With r²SCAN+D3(BJ)-ATM, we obtain for rhombohedral CsLaTe2(11-20) surface (space group R-3m) (d_slab = 7.0 Å) an IP of 4.04 eV.
With PBEsol, we obtain for a neutral B-on-Ni antisite in Ni6BSn2 (space group Fm-3m) (36-atom cell) an average DOS within approximately ±0.4 eV of the Fermi level of 0.571 states/eV per atom.